Formula  Space group  Case  Functional  Remark  Substitution energy [eV]
BaZrGeO5  C2/c  Sb substituting for Ge, 1 in 4  HSE06  -  3.0
AgTi₂  I4/mmm  gold at the titanium position, 1 out of 18  vdW-DF-cx  doubtful: it includes the strain energy of another functional's geometry  -0.1